First-principles data

## Al2CO (P-4m2), neutral O vacancy, 32-atom cell, from the pure elements
HSE06 results
remark: doubtful: it includes the strain energy of another functional's geometry
energy of formation: 6.4 eV

## ordered TaW0.5Mo0.5N2 (P3m1), neutral W_Ta (site 2 of 2), 32-site supercell, all Δμ = 0 relative to the elemental phases
PBEsol results
energy of formation: 1.4 eV

## TaNb2Mo5 (I4/mmm), neutral H_i, 32-site supercell, all Δμ = 0 relative to the elemental phases
PBEsol results
energy of formation: -0.1 eV

## AgIn3As2S2 (P-4m2), neutral V_S, 32-site supercell, all Δμ = 0 relative to the elemental phases
r²SCAN results
energy of formation: 2.4 eV

## YTi2Rh2 (I4/mmm), neutral H_i, 25-site supercell, all Δμ = 0 relative to the elemental phases
r2SCAN+D3(BJ)+SOC results
remark: doubtful: it includes the strain energy of another functional's geometry
energy of formation: -0.3 eV

## VOF3, neutral O vacancy in a sheet, 40-atom cell, from the pure elements
LDA results
remark: doubtful: it includes the strain energy of another functional's geometry
energy of formation: 3.2 eV

## HgTl2SnI4 (C2/m), neutral He_i, 24-site supercell, all Δμ = 0 relative to the elemental phases
MACE-MPA-0+D3(BJ) (machine-learned potential) results
energy of formation: 0.3 eV

## AuAsTe (Pca2_1), neutral Au_As, 24-site supercell, all Δμ = 0 relative to the elemental phases
r2SCAN+rVV10 results
remark: doubtful: it includes the strain energy of another functional's geometry
energy of formation: 1.3 eV